Computed values

NpInBaO<sub>6</sub> [P-31c]
functional: r²SCAN
volume: 17.2 Å3/atom

IrBaAs<sub>2</sub> [Cmcm]
functional: r²SCAN
volume: 23.0 Å3/atom